compound & case & method & Cd effective coordination number & average bond length of Cd [angstrom] & Hf effective coordination number & average bond length of Hf [angstrom] & Zr effective coordination number & average bond length of Zr [angstrom] \\
\hline
O-deficient, Cd-doped monoclinic Hf0.5Zr0.5O2 (P21/c), 6.25% of cation sites holding Cd and 3.12% of O sites empty for charge neutrality & cell and ions relaxed to zero stress, single Hf15Zr15Cd2O62 SQS cell & r2SCAN+rVV10 & 5.4 & 2.251 & 6.6 & 2.123 & 6.5 & 2.134 \\